Task: estimate the PBEsol+DMFT result for Al substituting for Co (16-fold site) in FeCo2 [R3m] (1 in 16).
Answer: maximum long-time d-shell magnetic moment in the paramagnetic phase 2.429 Bohr magnetons and largest instantaneous d-electron local moment 2.717 Bohr magnetons

Task: estimate the SevenNet-0 (machine-learned potential) result for an iron-on-aluminum substitution (FeAl) in NiZnAl4 [Fddd, No. 70] (1 of 16 replaced).
Answer: ΔE_sub 1.1 eV

Task: estimate the SG4 result for Al substituting for Si in ZrCoSi [Pnma] (1 in 8).
Answer: ΔE_sub 1.6 eV

Q: What does DFT (PBEsol) give for Cd2ZnSeTe2 [Cmc21]?
A: The mean atomic volume is 30 Å^3/atom.

Task: estimate the PET-OMAD-S (machine-learned potential) result for Zr4TiIn5 [P4/mmm, No. 123].
Answer: lowest optical-branch frequency at the BZ center (negative for an imaginary mode) 47.41 1/cm

Task: estimate the r2SCAN meta-GGA result for CaIrSn [P-62m, No. 189].
Answer: N(E) within ~0.2 eV of E_F 0.452 states/eV per atom

Q: What does HSEsol+SOC give for the (110) surface of WIr2Ga [P4/mmm] (4.0 Å film)?
A: The work function Φ is 4.9 eV.

Task: estimate the optB88-vdW result for SnPbGe4Si10 [Amm2] (remark: doubtful).
Answer: effective mass of electrons 0.13 m_e

Task: estimate the optB86b-vdW result for neutral vanadium on the iridium site (site 1 of 2) in VCrIr6 [P-6m2, No. 187] (24-atom supercell, elemental reference states) (remark: doubtful: it includes the strain energy of another functional's geometry).
Answer: formation enthalpy -0.3 eV

Task: estimate the DFT (PBEsol) result for a neutral palladium vacancy defect (VPd) in ScPd2AgGa2 [P-3m1, No. 164] (36-atom supercell, elemental reference states).
Answer: formation enthalpy 1.7 eV

Task: estimate the PBEsol+SOC result for a copper-on-platinum substitution (CuPt) in NbRuPt2 [P4/mmm, No. 123] (25% Cu substitution).
Answer: N(E) within ~0.4 eV of E_F 0.464 states/eV per atom

Q: What does DFT (PBEsol) give for neutral hafnium on the zirconium site (HfZr) (site 4 of 5) in HfZr5NbN7 [R3m, No. 160] (42-atom supercell)?
A: The N(E) within ~0.4 eV of E_F is 0.331 states/eV per atom.